Computed values

compound  case  functional  remark  lower bound on log10 of the ratio of uptake rates, W(110) to SiO2, at 350 °C  log10(uptake rate on W(110) / uptake rate on SiO2) at 350 °C, upper limit
pair of bare W(110) and, as its reference, amorphous SiO2 with 4.1 OH/nm²  initial uptake of (cyclopentadienyl)tris(dimethylamido)hafnium after the inhibitor 2,2,6,6-tetramethyl-3,5-heptanedione (enol) (100 Pa; a layer with a one-molecule gap in each cell wherever it stays), at 10 Pa precursor  transition-state theory on r²SCAN+rVV10 (no better than guessing on published processes)  this method missed its lab check on sticking probabilities; first steps on ideal surfaces, not a film's selectivity; one patch of a glass that a learned potential made; the limits are for a further step that takes 1 s or no time; the slab has a lower form; this approach missed its lab check on selectivity; uptake on SiO2 is rough; uptake on W(110) may be too high  0.0  1.8